First-principles data

PuFeLi2O6 in R3, No. 146 | r2SCAN+U shifted to the HSE06 gap | long-wavelength index of refraction 2.53 | electronic contribution to the dielectric constant 6.40 | real part of the complex refractive index at 589 nm 2.83 | double refraction at long wavelengths 0.043 | Δn at 589 nm 0.075 | photon energy hν at the 1 per micron onset of direct absorption 2.48 eV
Ni6Mg6Y in Immm, No. 71 | DFT (r2SCAN) | reflectivity (450 nm) 49 % | reflectivity (550 nm) 56 % | reflectivity (633 nm) 65 % | reflectivity (650 nm) 66 %
Mo3ThRb2O12 in C2/c, No. 15 | DFT (r2SCAN) | splitting of the top two valence bands 0.00 eV
Co6YSi6 in P6/mmm, No. 191 | DFT (r2SCAN) | abs. cross section per particle volume (small sphere in water, 400–700 nm) 12 μm²/μm³ | abs. cross section per particle volume (small sphere in water, 700–1350 nm) 4.7 μm²/μm³
Ru5Sc6Sb in Immm, No. 71 | DFT (r2SCAN) | unscreened free-carrier plasma energy ħω_p 3.96 eV | minimum Drude plasma frequency over polarization directions 2.61 eV | energy of the lowest plasmon mode 12.85 eV | solar absorptance of an opaque sample 44 % | visible transmittance T_vis at a film thickness of 10 nm 30 % | width of the energy range where the principal components of Re ε differ in sign 0.00 eV
AuAgRb2Br6 in I4/mmm, No. 139 | r2SCAN+rVV10 | 4p-projected electron count per Rb site in the occupied bands 6.0 | centre of gravity of the occupied Rb 4p states with respect to the top of the valence band -10.36 eV | 4d-projected electron count per Ag site in the occupied bands 9.7 | centre of gravity of the occupied Ag 4d states with respect to the top of the valence band -3.55 eV | 5d-projected electron count per Au site in the occupied bands 9.3 | centre of gravity of the occupied Au 5d states with respect to the top of the valence band -4.20 eV
ordered Mg0.75Zn0.25O in R-3m, No. 166 | r2SCAN shifted to the HSE06 gap | index of refraction at 589 nm for light polarized perpendicular to the c-axis 1.78 | real part of the refractive index for E ∥ c at 589 nm 1.79
Pd3Ca2Sb4 in I4/mmm, No. 139 | DFT (r2SCAN) | ρλ product along the least favorable axis 83.2 ×10⁻¹⁶ Ω m²
NbNi4Rh in F-43m | DFT (r2SCAN) | average volume per atom 12 Å³ per atom
AlZnRhNi in F-43m, No. 216 | DFT (r2SCAN) | E_form -0.6 eV/atom
Pt12Rh3Mo in P4/mmm, No. 123 | DFT (r2SCAN) | N(E_F) 1.37 per eV per atom
PaCe3Li3S8 in R-3m, No. 166 | DFT (r2SCAN) | Ce atomic magnetic moment μ(Ce) 1.00 μ_B | Pa atomic magnetic moment μ(Pa) 0.84 μ_B